PW91 gives CsCl-type BiIn (remark: doubtful: it includes the strain energy of another functional's geometry) an energy difference ΔE with respect to the F-43m phase of 71.21 meV per atom.

GGA-PBEsol gives GeSiN2O (Cm) (-0.75% biaxial strain in the (100) plane) (remark: without LO-TO splitting) a highest Γ-point phonon frequency of 977 cm^-1.

GGA-PBE predicts that trigonal ordered In0.5Al0.5P0.5As0.5 (P3m1) has a theoretical density of 4.133 g cm⁻³, a mean nearest-neighbour distance of 2.501 Å, a lattice constant a of 4.108 Å, a lattice parameter c of 6.808 Å and a mean As-site bond distance (CN = 4) of 2.567 Å.

revPBE predicts that a sheet of MoTiSe4 has a DOS near EF (about ±0.2 eV) of 0.572 states/eV per atom.